DFT results

L12 scandium trialuminide (Pm-3m) by DFT-r2SCAN => lowest optical phonon at the zone centre (negative if imaginary) 242.3 cm⁻¹
rutile vanadium dioxide (P4$_{2}$/mnm) by DFT-PBE => lowest optical phonon at the zone centre (negative if imaginary) -263.8 cm⁻¹
rhombohedral Zr$_{2}$VWMn$_{4}$ (R-3m) by PET-OMat-S (machine-learned potential) => lowest optical phonon at the zone centre (negative if imaginary) 148.9 cm⁻¹
Pb2SSe (R-3m), +1.5% biaxial strain in the (0001) plane, other dimensions held by PET-MAD-S 1.6 (machine-learned potential) => lowest optical phonon at the zone centre (negative if imaginary) 30.51 cm⁻¹